Q: What does DFT (r2SCAN) give for the (110) facet of Ni<sub>3</sub>FeSe<sub>4</sub> (space group P-43m, No. 215)?
A: The work function is 5.23 eV.